Calculated properties

With r2SCAN, we obtain for the CdSiCTe(11-20) surface in R3m, #160 (3.9 Å slab) an ionization potential of 5.51 eV.

With PBEsol, we obtain for Ga3AsSb2 in Cmc21, #36 a lattice constant a of 4.209 Å, a lattice constant b of 21.79 Å and a lattice constant c of 6.924 Å.

Calculations on a neutral Zn vacancy in Zn2GaAl3O8 in R-3m (28-atom cell, from the pure elements) with MACE-MPA-0 (machine-learned potential) yield a formation energy of 6.13 eV.

Calculations on neutral v_C (4-fold site) in NbSiC2 in P63mc, #186 (32-atom supercell) with optB88-vdW yield a density of states within about 0.4 eV of the Fermi level of 0.344 states/eV per atom.

With r²SCAN+D3(BJ), we obtain for neutral v_Ta in HfTaSe4 in P-3m1, #164 (24-atom supercell) a density of states within about 0.4 eV of the Fermi level of 0.296 states/eV per atom.

With HSE06@PBE, we obtain for Mg6SiGe2 in Immm, #71 a calculated band gap of 0.54 eV.

With r2SCAN, we obtain for Na_Ca in calcia in I4/mmm, #139 ((001)-oriented, in-plane biaxial strain of +3%, 1 of 16 sites doped) (remark: doubtful: the moment doesn't fit the electron count, so bands are partly filled on this k-mesh) a net spin moment of the cell of 0.542 μB and a largest spin moment on one atom of 0.099 μB.

Calculations on As substituting for Se (site 3 of 6) in NbWSSe3 in P3m1 (4.17% As) with r²SCAN+rVV10 (remark: doubtful: the cells may differ in a second way, such as a distortion that only some of them made, so their differences needn't come from the stated change) yield a density of states within about 0.4 eV of the Fermi level of 0.453 states/eV per atom.

With HSE06@PBE, we obtain for the (11-20) surface of LaAgF4 in R-3m (8.3 Å film) a calculated smallest direct gap of 4.639 eV.

Calculations on cubic perovskite YAlO3 in Pm-3m with WC yield a calculated band gap of 2.78 eV.

Calculations on a (010) thin film of hafnium zirconate (approximately 10 Å thick, indexed in the ordered unit cell, with S on the outermost O sites) with LDA yield a calculated band gap of 2.27 eV.

With PBEsol, we obtain for Zr4TaNbW2C8 in P-1, #2 a density of 9.930 g/cm³, a mean distance to the nearest neighbour of 2.228 Å, a lattice constant a of 5.554 Å, a lattice constant b of 6.372 Å, a lattice constant c of 6.374 Å and a mean distance from Nb to its 6 nearest neighbours of 2.229 Å.

With PBEsol, we obtain for the (010) surface of ZrTiSi4 in Amm2 (3.6 Å film) a surface energy of 2.23 J/m2.

With PBE+D4, we obtain for the rock salt sodium bromide(110) surface (4.3 Å slab) an ionization potential of 6.18 eV.

With r2SCAN, we obtain for N substituting for O (3-fold site) in ZrO2 in Pca21 (1 in 16) a lattice constant a of 5.287 Å, a lattice constant b of 5.084 Å, a lattice constant c of 5.121 Å, a mean distance from the doped site to its 3 nearest neighbours of 2.172 Å and a change in volume per atom of 0.689 %.

Calculations on N_O (site 1 of 4) in HfTi3O8 in P2/m, #10 (x_N = 12.5%) with HSE06 (remark: doubtful) yield a calculated widest gap near the Fermi level of 1.380 eV.

With PBEsol, we obtain for the anti-Ruddlesden-Popper Sr4Sb2O(100) surface in I4/mmm, #139 (12.3 Å slab) a calculated band gap of 0.00 eV.

With PBE, we obtain for CoNiGeSi in P21, #4 a shortest distance between two atoms of 2.310 Å.

Calculations on NaLiTa2O6 in R3, #146 with PBEsol yield a shear modulus (Hill average) of 39.59 GPa, a Young's modulus (Hill average) of 103.0 GPa, an elastic constant C11 of 222.2 GPa, an elastic constant C12 of 115.9 GPa, an elastic constant C13 of 26.53 GPa and an elastic constant C33 of 98.09 GPa.

Calculations on CsKTl2O2 in P-1, #2 with PBEsol yield a longitudinal speed of sound in a polycrystal of 2.266 km/s, a transverse speed of sound in a polycrystal of 1.273 km/s and an elastic Debye temperature of 142.9 K.

With SCAN, we obtain for the (001) surface of rock-salt SnTe in Fm-3m (9.4 Å film) an ionization potential of 4.04 eV.

With PBEsol, we obtain for the TiWO5(100) surface in Pmn21, #31 (9.4 Å slab) an electron affinity of 5.53 eV.

Calculations on W4MoN5 in P-6m2, #187 with optB88-vdW yield a density of states within about 0.4 eV of the Fermi level of 0.551 states/eV per atom.

Calculations on the (001) surface of Hf2ZrC3 in Immm (14.6 Å film) with LDA yield a work function of 3.94 eV.